Computed values

bare Co(0001) surface, surface Co atom (bonded to 9 Co, and to O of the adsorbate; level with the adsorbate-free surface's top heavy atom; one of 2 alike) beside reacted MoOCl4 (split into Cl2MoO (on Co) and 2 × Cl (on Co)), adsorbed at a surface density of 1.19 × 10¹⁴ per cm² | r²SCAN ΔSCF on r²SCAN+rVV10 geometries (remark: its lab check passed, but had no case like this; other products may be lower; about the mean of a spin-split line) | Co 2p3/2 BE shift from the substrate signal: -0.09 eV | Co 2p3/2 XPS shift due to initial-state effects, measured from the substrate's own peak: -0.05 eV | final-state contribution to the Co 2p3/2 core-level shift relative to the substrate peak: -0.04 eV
clean CoSi₂(111) surface with Si–Co–Si trilayer termination, surface Co atom (bonded to 7 Si, and to N of the adsorbate; 0.5 Å below the adsorbate-free surface's top heavy atom) beside intact adsorbed NH2, adsorbed at a surface density of 0.91 × 10¹⁴ per cm² | RPBE ΔSCF on r²SCAN+rVV10 geometries (remark: its lab check passed, but had no case like this) | Co 2p3/2 BE shift from the substrate signal: -0.21 eV